HSE06 run on CaRh3Ga2 in P6/mmm, Zn substitutional on Ga, 1 in 12 finished: DOS near EF (about ±0.4 eV) = 0.390 states/eV per atom
LDA run on Ti2VGe6 in C222 finished: DOS near EF (about ±0.4 eV) = 0.432 states/eV per atom
PBEsol run on SrMg4Y3 in P4/mmm, Li substitutional on Mg, 1 in 16 finished: DOS near EF (about ±0.4 eV) = 1.027 states/eV per atom
PBEsol run on Pd3Ag2Sn in C2/m, Cd substitutional on Pd (next to 6 Ag, 4 Pd and 2 Sn), 1 in 18 finished: DOS near EF (about ±0.4 eV) = 0.306 states/eV per atom
PBEsol run on Zr5Ru in P4/mmm, Y substitutional on Zr (site 3 of 3), 1 in 20 finished: DOS near EF (about ±0.4 eV) = 1.119 states/eV per atom
r²SCAN run on LaPtPd4 in Cmmm finished: DOS near EF (about ±0.4 eV) = 0.681 states/eV per atom, arithmetic mean of the Voigt and Reuss shear moduli = 54.64 GPa, E_VRH = 146.2 GPa, isotropic Poisson ratio (VRH) = 0.338, longitudinal wave velocity of the polycrystalline aggregate = 4.421 km s⁻¹, polycrystalline shear wave velocity = 2.190 km s⁻¹
r²SCAN run on Nb6Mn5Ru in Immm finished: DOS near EF (about ±0.4 eV) = 0.442 states/eV per atom
HSE12s run on PtPd5GeSi2 in Amm2, Zn substitutional on Pd (site 3 of 3), 1 in 20 finished: DOS near EF (about ±0.4 eV) = 0.141 states/eV per atom
r2SCAN+rVV10 run on Ca3Ni4Si4N3 in I4/mmm, Al substituting for Si (site 1 of 2), 12.5% Al finished: DOS near EF (about ±0.4 eV) = 0.243 states/eV per atom
GAM run on SrAuP in Immm, Sb substitutional on P, 1 in 8 (remark: doubtful) finished: DOS near EF (about ±0.4 eV) = 0.134 states/eV per atom
r²SCAN run on Ti2FeRh2CuAl2 in P-4m2, neutral antisite Fe on the Cu sublattice, 32-atom cell finished: DOS near EF (about ±0.4 eV) = 0.357 states/eV per atom
LDA run on Ge2Si3C2 in Cm, neutral Ge vacancy (site 3 of 4), 42-atom cell finished: DOS near EF (about ±0.4 eV) = 0.221 states/eV per atom
LDA run on ScPt12Sn3 in P4/mmm finished: DOS near EF (about ±0.4 eV) = 0.438 states/eV per atom
PBEsol run on LaY2InO in P4/mmm, neutral B at an interstitial site, 30-atom cell finished: DOS near EF (about ±0.4 eV) = 0.607 states/eV per atom
r2SCAN+SOC run on YAuIn in P31m, neutral antisite Y on the In sublattice, 27-atom cell finished: DOS near EF (about ±0.4 eV) = 0.413 states/eV per atom
PBEsol run on ScTiMn4 in F-43m, neutral Sc vacancy, 24-atom cell finished: DOS near EF (about ±0.4 eV) = 1.306 states/eV per atom, net spin magnetization integrated over the cell = 0.000 μ_B, max. atomic spin moment ms = 0.000 μ_B
mBEEF run on δ-AuSn in P6_3/mmc, Ga substitutional on Au, 12.5% Ga finished: DOS near EF (about ±0.4 eV) = 0.375 states/eV per atom
r2SCAN+SOC run on TaAl7 in Fm-3m finished: DOS near EF (about ±0.4 eV) = 0.579 states/eV per atom
SG4 run on Li2CaY3S6 in C2/m finished: DOS near EF (about ±0.4 eV) = 0.212 states/eV per atom, enthalpy of mixing ΔH_mix from the R-3m end members CaYS2 and LiYS2 = -3.318 meV atom⁻¹
r²SCAN run on Sc4RuPd3 in P4/mmm, Ir substitutional on Ru, 1 in 4 finished: DOS near EF (about ±0.4 eV) = 0.506 states/eV per atom
optPBE-vdW run on Sc3CoAl5 in Amm2 finished: DOS near EF (about ±0.4 eV) = 0.560 states/eV per atom
SOGGA11 run on Ba5Bi3 in P63/mcm finished: DOS near EF (about ±0.4 eV) = 0.515 states/eV per atom
r²SCAN run on Ca2AuGa in Fm-3m, Al substituting for Ga, 1 in 8 finished: DOS near EF (about ±0.4 eV) = 0.546 states/eV per atom
BEEF-vdW run on NbWSe4 in Pmma finished: DOS near EF (about ±0.4 eV) = 0.508 states/eV per atom